Simulation summary

| crystal | space group | system | theory | remark | top zone-centre optical mode [cm⁻¹] |
|---|---|---|---|---|---|
| Ca2AuAs | Fm-3m | +3% (110) biaxial strain | PBE | without LO-TO splitting | 190 |
| HfSc2Fe | P4/mmm | - | PET-OMat-S (machine-learned potential) | without LO-TO splitting | 274 |
| mercury(I) oxide (Hg2O) | Pn-3m | lattice parameters set to Ag2O values | PBE | doubtful; without LO-TO splitting | 496 |
| ordered Sn0.2Si0.8C | Cm | - | GFN1-xTB (tight binding) | without LO-TO splitting | 833 |